An atomically thin sheet of Ga₂SeTe₂ was studied in DFT-PBEsol, where its work function equals 4.5 eV.